Computed values

Fm-3m HoS(100) on Pbam Bi2Al4O9(010) by r²SCAN+rVV10 → shortest film–substrate distance 2.01 Å, dipole potential step across the interface -0.66 eV
tetragonal Hf5Te4(110)/orthorhombic strontium pyrotantalate (010) interface by r²SCAN+rVV10 → shortest film–substrate distance 2.14 Å, dipole potential step across the interface 0.42 eV